Simulation summary

## TiSnS3Se (P3m1), Br substituting for Se, 1 in 4
HSE06 results
calculated electronic gap between occupied and empty levels: 0.000 eV